PBEsol run on Ca-substituted Pbca ZrO2 (antipolar orthorhombic), Ca/(all cations) = 3.12%, compensating O vacancy site fraction = 1.56%, +1% biaxial strain relative to the polar phase's (001) plane, lowest-energy orientation for this phase, one Zr31CaO63 SQS cell (remark: not checked against measurements) finished: film energy relative to the polar orthorhombic phase (Pca2_1) film = -13.6 meV per formula unit
PBEsol run on P21/c phase of ZrO2, in-plane cell vectors of the polar phase's (111) plane scaled by +1% biaxial strain, own orientation of lowest energy (remark: not checked against measurements) finished: film energy relative to the polar orthorhombic phase (Pca2_1) film = 13.7 meV per formula unit
r²SCAN run on polar orthorhombic (Pca21) Hf0.5Zr0.5O2 with Gd on 6.25% of the cation sites and compensating vacancies on 1.56% of the O sites, clamped to the polar phase's (111) plane at -3% biaxial strain, in its own lowest orientation, one quasi-random Hf15Zr15Gd2O63 cell (remark: not checked against measurements) finished: film energy relative to the polar orthorhombic phase (Pca2_1) film = -1.2 meV per formula unit
PBEsol run on ZrO2:Y,Nb (6.25 and 6.25 cat%, respectively) in the monoclinic P21/c phase, 0% biaxial strain relative to the polar phase's (001) plane, lowest-energy orientation for this phase, one Zr28Y2Nb2O64 SQS cell (remark: not checked against measurements) finished: film energy relative to the polar orthorhombic phase (Pca2_1) film = -41.1 meV per formula unit
LDA run on germanium-doped Hf0.5Zr0.5O2 in the polar Pca2_1 phase, Ge on 6.25% of cation sites, +2% biaxial strain relative to the polar phase's (111) plane, lowest-energy orientation for this phase, one Hf15Zr15Ge2O64 SQS cell (remark: not checked against measurements) finished: film energy relative to the polar orthorhombic phase (Pca2_1) film = 0.0 meV per formula unit
r2SCAN+rVV10 run on La-substituted Pbca Hf0.5Zr0.5O2 (antipolar orthorhombic), La/(all cations) = 6.25%, compensating O vacancy site fraction = 1.56%, 0% biaxial strain relative to the polar phase's (001) plane, lowest-energy orientation for this phase, one Hf15Zr15La2O63 SQS cell (remark: not checked against measurements) finished: film energy relative to the polar orthorhombic phase (Pca2_1) film = -8.6 meV per formula unit
r2SCAN+rVV10 run on polar orthorhombic (Pca21) ZrO2 with Sc on 6.25% of the cation sites and compensating vacancies on 1.56% of the O sites, +2% biaxial strain relative to the polar phase's (001) plane, lowest-energy orientation for this phase, one Zr30Sc2O63 SQS cell (remark: not checked against measurements) finished: film energy relative to the polar orthorhombic phase (Pca2_1) film = -13.7 meV per formula unit
r²SCAN run on monoclinic (P21/c) Hf0.5Zr0.5O2 with Ga on 6.25% of the cation sites and compensating vacancies on 1.56% of the O sites, clamped to the polar phase's (001) plane at -3% biaxial strain, in its own lowest orientation, one quasi-random Hf15Zr15Ga2O63 cell (remark: not checked against measurements) finished: film energy relative to the polar orthorhombic phase (Pca2_1) film = -46.2 meV per formula unit
LDA run on antipolar HfO2, orthorhombic, SG 61 (Pbca), in-plane cell vectors of the polar phase's (001) plane scaled by -3% biaxial strain, own orientation of lowest energy (remark: not checked against measurements) finished: film energy relative to the polar orthorhombic phase (Pca2_1) film = -98.2 meV per formula unit
LDA run on antipolar orthorhombic (Pbca) Hf0.5Zr0.5O2 with Ti on 6.25% of the cation sites, clamped to the polar phase's (001) plane at -3% biaxial strain, in its own lowest orientation, one quasi-random Hf15Zr15Ti2O64 cell (remark: not checked against measurements) finished: film energy relative to the polar orthorhombic phase (Pca2_1) film = -89.5 meV per formula unit
r2SCAN+rVV10 run on Ca-doped tetragonal (P42/nmc) Hf0.5Zr0.5O2 with Ca on 3.12% of cation sites and compensating vacancies on 1.56% of O sites, +1% biaxial strain relative to the polar phase's (111) plane, lowest-energy orientation for this phase, one Zr16Hf15CaO63 SQS cell (remark: this method missed its lab check) finished: film energy relative to the polar orthorhombic phase (Pca2_1) film = 31.0 meV per formula unit
HSE06 on r2SCAN+rVV10 geometries run on tetragonal (P42/nmc) ZrO2 with Ti on 6.25% of the cation sites, clamped to the polar phase's (111) plane at -2% biaxial strain, in its own lowest orientation, one quasi-random Zr30Ti2O64 cell (remark: the same calculation in r2SCAN+rVV10 missed its lab check) finished: film energy relative to the polar orthorhombic phase (Pca2_1) film = -7.6 meV per formula unit